orthorhombic Sr<sub>2</sub>NaSbO in #63 / r²SCAN / m*<sub>DOS</sub>,e 0.54 mₑ / smallest principal value of the conduction-band effective mass tensor 0.31 mₑ / maximum directional electron effective mass 1.06 mₑ / energy separation to the next conduction band at the CBM 1.08 eV / valence-band DOS effective mass 0.69 mₑ / smallest principal effective mass of holes 0.33 mₑ
TlF-I in P4/nmm / optB86b-vdW / formation energy from the elements -1.78 eV per atom [experiment: TlF (Pbcm): formation enthalpy = -324.7 kJ/mol, or -1.683 eV/atom (298 K)]
tetragonal TbOBr in #129 / r²SCAN+rVV10 / volume per atom 20.1 Å³ per atom
NaLaMgH6 in P3 / r²SCAN+rVV10 / volume per atom 10.9 Å³ per atom
kotulskite (PdTe) in #194, compare: mixture / RPBE / RPBE band gap 0.00 eV [experiment: band gap = 0 eV (NiAs type, a metal, no gap)]
orthorhombic MnCo<sub>3</sub>O<sub>4</sub> in #65 / a learned potential, quasi-harmonic to first order, on a structure that the potential relaxed and DFT didn't / MLIP-predicted c-axis CTE at room temperature 11.1 ppm/K
hexagonal ZnLiSb in #186 / HSE06, of the electrons alone, at long wavelengths / birefringence Δn 0.123 / n 3.720
Li7Zn6BeN7 in R3 / the Wannier-Mott model (on r²SCAN's masses and permittivity) / effective Bohr radius of the Mott-Wannier exciton 23.7 Å / exciton binding energy in the hydrogenic Wannier model 0.051 eV
rhombohedral ZrGeO<sub>3</sub> in #148 / r²SCAN / r2SCAN-calculated average m<sub>h</sub>* 0.85 mₑ / m*<sub>DOS</sub>,e 5.52 mₑ / smallest principal value of the conduction-band effective mass tensor 1.12 mₑ / maximum directional electron effective mass 3.25 mₑ / energy separation to the next conduction band at the CBM 0.47 eV / valence-band DOS effective mass 0.85 mₑ
RbO2H in Cmc21 / HSE / calculated direct band gap 4.99 eV
tetragonal La<sub>2</sub>PbS<sub>4</sub> in #122 / r²SCAN+rVV10 / formation energy from the elements -2.00 eV per atom
monoclinic CsN<sub>3</sub> in #12 / r²SCAN (remark: without LO-TO splitting) / top zone-centre optical mode 2090 1/cm [experiment: CsN3 (I4/mcm): highest zone-centre phonon = 2022 cm⁻¹ (azide antisymmetric stretch (nu3), infrared active)]
orthorhombic KCs<sub>2</sub>AsO<sub>4</sub> in #44 / r²SCAN, of the electrons alone, at long wavelengths / n 1.602 / birefringence Δn 0.013
PbFCl-type YSF / HSE / calculated band gap 2.26 eV
orthorhombic Ti<sub>2</sub>BiNaO<sub>6</sub> in #26 / r²SCAN (remark: without LO-TO splitting) / top zone-centre optical mode 823 1/cm
tetragonal CdCs<sub>2</sub>H<sub>4</sub> in #119 / r²SCAN+rVV10 / net spin moment 0.00 μB per atom
orthorhombic PbI<sub>2</sub> in #62 / r²SCAN+rVV10 / calculated direct band gap 2.73 eV [experiment: PbI2 (P-3m1): band gap = 2.3 eV]
monoclinic HgBi<sub>2</sub>O<sub>4</sub> in #12 / r²SCAN+D4 / volume per atom 17.2 Å³ per atom
tetragonal HfSiSe in #129 / r²SCAN / formation energy from the elements -1.10 eV per atom
tetragonal Sn<sub>2</sub>TiO<sub>4</sub> in #135 / an independent-particle absorption spectrum (r²SCAN, shifted to HSE06's gap) / independent-particle electronic dielectric constant 6.00 / zero-frequency birefringence at the independent-particle level 0.039 / static refractive index in the independent-particle approximation 2.45 / spread of the absorption onset energy E<sub>onset</sub> between polarisations 0.57 eV / calculated absorption onset relative to the band gap 0.06 eV
monoclinic VBe<sub>2</sub>O<sub>3</sub>F<sub>3</sub> in #5 / r²SCAN / optical dielectric constant 2.65 / lowest optical phonon frequency ω<sub>opt</sub>(Γ) 38 1/cm / highest zone-centre vibrational frequency including the LO shift 1063 1/cm
Sc6N2H7 in P-31m / r²SCAN / net spin moment 0.00 μB per atom
orthorhombic ScCdRbSe<sub>3</sub> in #63 / r²SCAN+rVV10 / volume per atom 27.7 Å³ per atom
BiMg2GaTe2 in P63/mmc / rev-vdW-DF2 / net spin moment 0.00 μB per atom